Q: What does HSE06 on r²SCAN geometries give for an O atom (bonded to 2 In and 1 Zn; to 3 In and 1 Zn without the defect; 3.27 Å from the defect) at interstitial H (charge -1; as a hydroxyl; nearest metals In at 2.6 Å, Ga at 2.6 Å, Ga at 3.1 Å, In at 3.3 Å and Ga at 3.4 Å) in reduced-density amorphous InGaZnO4 (ρ = 5.53 g cm⁻³) (remark: such values missed their lab check; a learned potential made the glass; metals trap two of the electrons, and in HSE06 such forms are almost never as stable as charge +1)?
A: The ¹⁷O quadrupolar coupling constant C_Q is 6.16 MHz.